{"compound": "LiOH", "space_group": "P4/nmm", "method": "PBE", "net spin moment [μ_B/atom]": 0.00}
{"compound": "SrCaCdSb2", "space_group": "Cmc2_1", "method": "r2SCAN+rVV10", "G [GPa]": 26.5, "E-modulus [GPa]": 65.2}
{"compound": "ordered Rb0.5Na0.5NO3", "space_group": "C2", "method": "r2SCAN", "ΔH_f [eV atom⁻¹]": -1.01}
{"compound": "PmMgAg2", "space_group": "Fm-3m", "method": "PBEsol", "mean atomic volume [Å^3/atom]": 21.4}
{"compound": "FeTiS2I2", "space_group": "Imm2", "method": "r2SCAN+rVV10", "net spin moment [μ_B/atom]": 0.00}
{"compound": "NbCrB4", "space_group": "P6/mmm", "method": "r2SCAN", "G [GPa]": 209, "E-modulus [GPa]": 491}
{"compound": "LiSc2NbO6", "space_group": "R3", "method": "HSE06", "calculated direct band gap [eV]": 5.67}
{"compound": "CePtAl4Ge2", "space_group": "R-3m", "method": "r2SCAN", "mean atomic volume [Å^3/atom]": 20.2}
{"compound": "Mn3NiN", "space_group": "P4/nmm", "method": "r2SCAN+rVV10", "largest atom-resolved magnetic moment [μB]": 3.54, "μ_0M_s [T]": 0.00, "absolute spin polarisation at the Fermi level [%]": 0.0, "magnetic energy difference ΔE = E_other − E_FM (lowest-energy other order) [meV per magnetic atom]": -162}
{"compound": "MnNbBr6", "space_group": "R3", "method": "r2SCAN+U+rVV10", "remark": "the magnetic order is undecided", "largest atom-resolved magnetic moment [μB]": 4.53, "μ_0M_s [T]": 0.30, "magnetic energy difference ΔE = E_other − E_FM (lowest-energy other order) [meV per magnetic atom]": 1}
{"compound": "TiFeGe", "space_group": "P-62m", "method": "r2SCAN", "G [GPa]": 77, "E-modulus [GPa]": 196}
{"compound": "Ti3Ta3Si2B", "space_group": "P-62m", "system": "no spin", "method": "r2SCAN", "crystallographic density D_x [g cm⁻³]": 9.22, "energy of cohesion [eV atom⁻¹]": 6.54, "density of states at the Fermi energy [per eV per atom]": 0.67}